K2CdSiTe4 [I-42m], (100)-oriented surface, 4.2 Å film by EV93 => conduction band minimum below the vacuum level 3.0 eV
Ti2NbIn [Cmcm] by PET-OMat-S (machine-learned potential) => bulk modulus 115 GPa